DFT results

Within r²SCAN, Sr3Ir(CN)3 in P63/m is found to have a shear modulus of 22 GPa and a Young's modulus of 60 GPa.